Calculated properties

V3Cr3Ge2 (R32), (10-10) surface, 3.8 Å film by HSEsol → calculated bandgap energy 0.00 eV